Simulation summary

At the HSE06-D3(BJ)//r²SCAN+rVV10 level, the etch step *Al + *OH + HCl(g) → *Al-Cl + H2O(g) (HCl turning OH into H2O) on (OH + H)/AlN(101̄0) (1 OH per top Al site, 1 H per top N site) (lateral cell size: 0.93 nm²) (remark: not checked against measurements; the surface is metastable, as it has a lower form) shows a ΔE (separated reactants → separated products) of -0.29 eV, a reaction energy from separated reactants to adsorbed products of -0.79 eV and an E_des of the gaseous product of 0.50 eV. At the DFT-LDA level, antipolar Pbca-ZrO₂ with 3.12% of the host cations replaced by calcium and 1.56% of the oxygen sites left vacant to compensate (film constrained in plane to the (001) net of the polar phase, biaxially strained by +2%, own lowest-energy orientation, alloy modeled by one Zr₃₁CaO₆₃ SQS) (remark: not checked against measurements) shows an energy relative to the polar orthorhombic Pca2_1 film of -23.8 meV per formula unit. According to HSE06 on r²SCAN geometries, an O atom (bonded to 1 In and 3 Zn; 2.67 Å from the defect) at an O vacancy holding two H (charge 0; as two H on metals; the missing O was bonded to 1 In and 3 Zn; nearest metals Zn at 1.9 Å, Zn at 2.1 Å, In at 2.1 Å, Zn at 2.8 Å and Zn at 3.3 Å) in amorphous In-Ga-Zn-O (In:Ga:Zn = 3:1:1) (remark: such values missed their lab check; a learned potential made the glass) has a NQCC C_Q for ¹⁷O of 2.03 MHz. According to rev-vdW-DF2, CHNHC/Ru(101̄1) has a shortest C-Ru distance (adsorbate C, surface Ru) of 2.07 Å, a shortest N-Ru distance (adsorbate N, surface Ru) of 2.24 Å, a maximum C-N bond length within the adsorbate of 1.46 Å, an internal N-H bond length of the adsorbate of 1.03 Å and an internal C-H bond length of the adsorbate of 1.10 Å. At the rev-vdW-DF2 level, SiI₃CH₂CHCH₂ on Si-terminated MnP-type RhSi(011), axes b < a < c shows a shortest C-Si distance (adsorbate C, surface Si) of 1.94 Å, a shortest I-Rh distance (adsorbate I, surface Rh) of 2.82 Å, a length of the longest C-C bond within the adsorbed species of 1.57 Å, an internal C-Si bond length of the adsorbate of 1.89 Å and a maximum Si-I bond length within the adsorbate of 2.52 Å. According to harmonic transition-state theory on RPBE//rev-vdW-DF2, the reaction CH3CHCH* → CH3CCH* + H* on Co/Si-terminated CoSi(100) (remark: a much lower path may exist) has a log10 of the rate constant of the forward reaction in s⁻¹ at 200 °C of -2.9, a log10 of the rate constant of the forward reaction in s⁻¹ at 300 °C of -0.1, a log10 of the rate constant of the forward reaction in s⁻¹ at 400 °C of 1.9 and a 300 °C reverse rate constant per site at unit coverages, log10(k/s⁻¹) of 6.3. According to r²SCAN-D4//ωB97X-D3(BJ), the polar dissociation of an isolated ZrF₂Cl molecule to ZrFCl⁺ and F⁻ by electron impact (remark: not checked against measurements) has a thermodynamic threshold (T = 0 K) of 10.80 eV. According to HSE06 hybrid DFT, ZrO₂:Nd (12.5 cat%) in the monoclinic P21/c phase with compensating V_O on 3.12% of sites (unstressed, disorder represented by a single Zr₂₈Nd₄O₆₂ quasirandom cell) has a mean strain-clamped static permittivity, electronic plus ionic of 20.0, a lowest eigenvalue of the clamped static dielectric tensor of 17.3, an intermediate principal static κ at fixed strain of 20.4 and a largest principal static relative permittivity ε^S of 22.1. According to ωB97M-V//r²SCAN+rVV10, SiH3 adsorbed on amorphous HfO2 with 6.7 OH per nm² (coverage 0.84 per nm², intact) (remark: not checked against measurements; one small patch, and a learned potential made the glass) has an adsorption energy (negative if bound) of -0.82 eV. According to PBE0-D3(BJ)/SMD//B3LYP-D4, the aqueous cleavage of the Si-O bond of Si(CH(CH3)2)(OH)2-OSiH3 (a cluster model of a low-k film or a silane's monolayer) by HF2⁻ (1 M etchant, 3 more waters treated explicitly, associative channel) (remark: this method missed its lab check) has a ΔG‡ at 25 °C (maximum rise in G from the reactants or any prior minimum) of 68.3 kJ/mol and a log10 of the reaction rate per bond in 1/s from the Eyring equation at 25 °C with 1 M etchant of 0.8. According to r2SCAN meta-GGA, an O atom (bonded to 2 In, 1 Ga and 1 Zn; 3.00 Å from the defect) at interstitial H (charge -1; as a hydroxyl; nearest metals Ga at 2.4 Å, Ga at 2.4 Å, In at 2.6 Å, In at 2.7 Å and In at 2.9 Å) in melt-quenched amorphous InGaZnO₄ (quench rate 3 K/ps) (remark: such values missed their lab check; a learned potential made the glass; metals trap two of the electrons, and in HSE06 such forms are almost never as stable as charge +1) has a NQCC C_Q for ¹⁷O of 3.19 MHz and an EFG asymmetry parameter η of 0.66. According to r2SCAN meta-GGA, a Ga atom (bonded to 4 O; 3.88 Å from the defect) at interstitial H (charge +1; as a hydroxyl; nearest metals In at 2.5 Å, Zn at 2.5 Å, Zn at 2.5 Å, Ga at 2.9 Å and In at 3.2 Å) in amorphous In-Ga-Zn-O (In:Ga:Zn = 1:1:2) (remark: not checked against measurements; a learned potential made the glass; without the cell's charged background, about 0.2 eV higher per unit of positive charge; with the core hole its sign may differ) has an initial-state ΔBE(Ga 1s) vs. the Ga mean in the defect-free film of 0.08 eV and an initial-state ΔBE(Ga 1s) vs. the same atom without the defect of 0.04 eV.